Compound	Symmetry	Theory	Result
orthorhombic ScAu7Zn5	Imm2, orthorhombic	r2SCAN	electrons per atom (filled shells, Sc 3d) 1.9; band centre from the Fermi level (filled shells, Sc 3d) -2.48 eV; electrons per atom (filled shells, Au 5d) 9.8; band centre from the Fermi level (filled shells, Au 5d) -4.85 eV; electrons per atom (filled shells, Zn 3d) 10; band centre from the Fermi level (filled shells, Zn 3d) -7.83 eV
orthorhombic HfFe4Si2	Pnnm, orthorhombic	r2SCAN	electrons per atom (filled shells, Hf 5d) 3.2; band centre from the Fermi level (filled shells, Hf 5d) -3.00 eV; electrons per atom (filled shells, Fe 3d) 6.8; band centre from the Fermi level (filled shells, Fe 3d) -2.77 eV; electrons per atom (filled shells, Si 3p) 3.2; band centre from the Fermi level (filled shells, Si 3p) -4.24 eV
rhombohedral Mg5Bi	R32, rhombohedral	r2SCAN	electrons per atom (filled shells, Bi 6s) 2.0; band centre from the Fermi level (filled shells, Bi 6s) -11.50 eV; electrons per atom (filled shells, Bi 6p) 4.5; band centre from the Fermi level (filled shells, Bi 6p) -3.46 eV
La2NiCuC	P4/mmm	r2SCAN	electrons per atom (filled shells, Cu 3d) 9.7; band centre from the Fermi level (filled shells, Cu 3d) -3.02 eV; electrons per atom (filled shells, C 2p) 3.3; band centre from the Fermi level (filled shells, C 2p) -3.23 eV
trigonal Rh2Ga3	P-3m1, trigonal	r2SCAN	electrons per atom (filled shells, Rh 4d) 8.4; band centre from the Fermi level (filled shells, Rh 4d) -2.73 eV; electrons per atom (filled shells, Ga 4s) 1.0; band centre from the Fermi level (filled shells, Ga 4s) -7.15 eV; electrons per atom (filled shells, Ga 4p) 2.0; band centre from the Fermi level (filled shells, Ga 4p) -3.83 eV
TlGa5I6	C2/m	r2SCAN+rVV10	electrons per atom (filled shells, Tl 6s) 2.0; band centre from the valence band top (filled shells, Tl 6s) -4.87 eV; electrons per atom (filled shells, Tl 6p) 1.0; electrons per atom (filled shells, Ga 4s) 1.9; band centre from the valence band top (filled shells, Ga 4s) -4.02 eV; electrons per atom (filled shells, Ga 4p) 1.1
RhPt6Ga	Fmmm	r2SCAN	electrons per atom (filled shells, Rh 4d) 8.2; band centre from the Fermi level (filled shells, Rh 4d) -2.69 eV; electrons per atom (filled shells, Pt 5d) 8.9; band centre from the Fermi level (filled shells, Pt 5d) -3.48 eV; electrons per atom (filled shells, Ga 4s) 1.2; band centre from the Fermi level (filled shells, Ga 4s) -7.72 eV
tetragonal Pd7InGe2	I4/mmm, tetragonal	r2SCAN	electrons per atom (filled shells, Pd 4d) 9.3; band centre from the Fermi level (filled shells, Pd 4d) -3.20 eV; electrons per atom (filled shells, In 5s) 1.1; band centre from the Fermi level (filled shells, In 5s) -6.14 eV; electrons per atom (filled shells, In 5p) 2.0; band centre from the Fermi level (filled shells, In 5p) -3.67 eV